crystal, space group, system, functional, result
GeO4Sn (001) surface, "Pmmm, #47", 9.8 Å slab, DFT-r2SCAN, CBM depth below vacuum 5.52 eV
Ti-Cr-Ga compound Ti4CrGa3, "I4/mmm, #139", -, r2SCAN+SOC, density of states N(E) averaged over approximately EF ± 0.4 eV 0.728 states/eV per atom